[WC] Hg5S3Se2 (C2), (100) surface, 9.5 Å film: EA = 4.62 eV
[HSE06] Fe2P2O7 (P2_1/c, monoclinic), (010) surface plane, 14.7 Å film: EA = 2.40 eV
[mBEEF] Sc2Te3 (Fddd, orthorhombic), (100) surface plane, 4.1 Å film: EA = 4.37 eV
[r²SCAN] SrHfP2 (R3m), (11-20) surface, 11.5 Å film: EA = 3.25 eV
[HSE06] CdCaPH (P6_3mc, hexagonal), (11-20) surface plane, 4.2 Å film: EA = 2.31 eV
[r2SCAN+D3(BJ)] Pt2HfO6 (P-31m, trigonal), (10-11) surface plane, 12.5 Å film: EA = 5.68 eV
[SCAN] SnInS2Br (P21/m), sheet, 1 layer: EA = 4.40 eV
[HSE12] Pd2MnO6 (P-31m, trigonal), isolated sheet, 2 layers: EA = 6.08 eV
[PBEsol] ZrCaO3, (010) slab, about 10 Å thick (on the ordered crystal's own axes): EA = 1.29 eV
[r²SCAN] TiSrO3 (P2_1/m, monoclinic), (010) surface plane, 7.7 Å film: EA = 1.36 eV; vs measured: TiSrO3 (Pm-3m): electron affinity 3.9 eV
[r2SCAN+D3(BJ)] YI3 (R-3, rhombohedral), isolated sheet, 2 layers: EA = 3.49 eV
[r²SCAN] Y2Ba3O6 (I4/mmm, tetragonal), (101) surface plane, 12.8 Å film: EA = 0.95 eV